Q: What does r2SCAN give for MgV2S6 (C2/m) (biaxial ε∥ = -1.5%, (001) plane)?
A: The lowest zone-center optical phonon frequency (negative if imaginary) is 87.84 cm^-1.

Task: estimate the r2SCAN-L result for RuN2 (Pnnm) (+3% uniaxial strain along [001]).
Answer: cell volume per atom 9.3 Å^3/atom

Q: What does HISS give for MgVO3 (Cmcm)?
A: The bulk modulus B is 126 GPa.

Task: estimate the PET-OMat-S (machine-learned potential) result for B7NP6 (I-4m2).
Answer: ΔEf -0.34 eV per atom

Q: What does LDA give for body-centered cubic barium metal (biaxial ε∥ = +1.5%, (001) plane)?
A: The calculated energy gap is 0.00 eV.
As measured, unstrained Ba (bcc, Im-3m) has a band gap of 0 eV (a metal, no gap).

Q: What does PET-MAD-S 1.6 (machine-learned potential) give for FrAg4Br5 (Immm) (on the lattice of FrK4Br5) (remark: without LO-TO splitting)?
A: The maximum zone-center phonon frequency (no LO-TO splitting) is 180 cm^-1.

Task: estimate the r2SCAN result for SrMn2NAs (Cmcm).
Answer: net spin moment 0.00 μB/atom

Q: What does r2SCAN+D4 give for B2 potassium hydride (biaxial ε∥ = +2.4%, (001) plane) (remark: without LO-TO splitting)?
A: The maximum zone-center phonon frequency (no LO-TO splitting) is 410 cm^-1.

Q: What does HISS give for γ-titanium aluminide (P4/mmm) (-2% strain applied along the [001] axis)?
A: The density of states N(E) averaged over approximately EF ± 0.2 eV is 0.505 states/eV per atom, the ⟨vF⟩ is 5.964 10⁵ m/s, the E_strained − E_unstrained is 3.301 meV per atom and the σ (uniaxial, tension positive) is -2.532 GPa.

Task: estimate the HISS+SOC result for InAl2GaAs2Sb2 (Pm).
Answer: calculated energy gap 0.89 eV

Task: estimate the PBEsol result for Au2TeS (Cmc2_1) (remark: without LO-TO splitting).
Answer: maximum zone-center phonon frequency (no LO-TO splitting) 272 cm^-1

Q: What does r2SCAN+D3(BJ) give for PdAg (C2/m)?
A: The density of states N(E) averaged over approximately EF ± 0.2 eV is 0.443 states/eV per atom and the ⟨vF⟩ is 5.324 10⁵ m/s.